Simulation summary

BaSrNiSbO6 in F-43m by PBEsol -> bulk modulus B0 157 GPa
Pd4InGa5 in Cm, #8 by SevenNet-l3i5 (machine-learned potential) -> bulk modulus B0 98 GPa